Computed values

r2SCAN+rVV10 predicts that monoclinic CsLiPbSe2 in C2/m has a VBM-referenced center of mass of the occupied Se 4p partial DOS of -1.53 eV.
r2SCAN+rVV10 predicts that monoclinic In2Te5 in C2/m has a VBM-referenced center of mass of the occupied Te 5p partial DOS of -2.40 eV.
r2SCAN+rVV10 predicts that tetragonal TlCuSe in P4/nmm has a VBM-referenced center of mass of the occupied Se 4p partial DOS of -3.75 eV.
r2SCAN+rVV10 gives BaPbSn2Cl8 in P-1 a VBM-referenced center of mass of the occupied Sn 5s partial DOS of -4.17 eV, a n(Sn 5p) per atom summed over filled states of 1.4, a n(Cl 3p) per atom summed over filled states of 5.5 and a VBM-referenced center of mass of the occupied Cl 3p partial DOS of -2.20 eV.
r2SCAN+U+rVV10 predicts that triclinic CsPb2MnCl8 in P-1 has a VBM-referenced center of mass of the occupied Mn 3d partial DOS of -3.67 eV, a n(Cl 3p) per atom summed over filled states of 5.5 and a VBM-referenced center of mass of the occupied Cl 3p partial DOS of -1.83 eV.
r2SCAN+rVV10 gives monoclinic Ca2GaGeP in P21/m a VBM-referenced center of mass of the occupied Ge 4p partial DOS of -2.04 eV, a n(P 3p) per atom summed over filled states of 4.6 and a VBM-referenced center of mass of the occupied P 3p partial DOS of -2.48 eV.
r2SCAN+rVV10 predicts that triclinic C16H19CrS2 in P-1 has a VBM-referenced center of mass of the occupied S 3p partial DOS of -2.88 eV.
r2SCAN+rVV10 gives orthorhombic NaCeCuTe3 in Cmcm a VBM-referenced center of mass of the occupied Te 5s partial DOS of -10.46 eV, a n(Te 5p) per atom summed over filled states of 4.6 and a VBM-referenced center of mass of the occupied Te 5p partial DOS of -2.01 eV.
r2SCAN+rVV10 predicts that In3IBr2 in I4/mmm has a VBM-referenced center of mass of the occupied Br 4p partial DOS of -3.57 eV.
r2SCAN+rVV10 predicts that trigonal CmH2Cl in P-3m1 has a VBM-referenced center of mass of the occupied Cl 3p partial DOS of -3.89 eV.
r2SCAN+U gives Rb2PuCl5 in Pnma a VBM-referenced center of mass of the occupied Cl 3p partial DOS of -2.46 eV.
r2SCAN+U+rVV10 gives TlCu2TcCl8 in P-1 a VBM-referenced center of mass of the occupied Tc 4d partial DOS of -3.36 eV, a n(Cl 3p) per atom summed over filled states of 5.4 and a VBM-referenced center of mass of the occupied Cl 3p partial DOS of -2.99 eV.